Formula  Symmetry  System  Method  Remark  Result  measured
GeSi₇C₈  #160  -  r2SCAN+rVV10  -  theoretical direct band gap 3.160 eV  -
TaNbO₅  #6  -1% uniaxial strain along [001]  PET-OMat-S (machine-learned potential)  -  strain energy 0.598 meV per atom; uniaxial stress (+ tensile, − compressive) -1.220 GPa  -
In₄P₃As  #6  -  r²SCAN  -  polycrystalline shear wave velocity 2.577 km/s; elastic Debye temperature θ_D 287.3 K  -
RbAgCuBr₄  #131  -1% biaxial strain in the (100) plane  PET-OMat-S (machine-learned potential)  -  strain energy 0.556 meV per atom; mean in-plane stress (negative in compression) -0.244 GPa  -
PbSrTi₂O₆  #123  -  GGA-PBEsol  -  harmonic average of the effective mass of holes over crystal directions 0.483 m_e  -
AlTaO₄  #65  -  r²SCAN  -  ρ_calc 7.284 g/cc; average nearest-neighbour interatomic distance 1.939 Å; lattice parameter a 6.384 Å; b-axis lattice constant 6.493 Å; c-axis length 2.991 Å; mean Al-site bond distance (CN = 6) 1.932 Å  AlTaO4 (alumotantite, Pbcn): density 7.47 g/cm³
TiTa  #65  -0.8% uniaxial strain along [100]  GGA-PBEsol  without LO-TO splitting  highest Γ-point phonon frequency 169 cm-1  -
Zr4CAs4  I4/mmm  -1.2% biaxial strain in the (001) plane  r²SCAN  -  theoretical band-gap energy 0.00 eV  -
MoReTe4  -  sheet  GGA-PBEsol  -  electron work function 4.46 eV  -
Zn₂SSe  #31  -0.8% biaxial strain in the (010) plane  GGA-PBEsol  -  strain energy 1.055 meV per atom; mean in-plane stress (negative in compression) -1.025 GPa  -
Mn₂SbP₄  #62  -  GGA-PBE  -  E_f -0.11 eV/atom  -
Pb₂ZrHfO₆  #8  -  vdW-DF2  -  V/N 15.6 Å^3/atom  -